First-principles data

formula, space group, system, method, vacuum work function [eV]
TiVAl₂, I4/mmm, (112) surface plane, r2SCAN, 4.41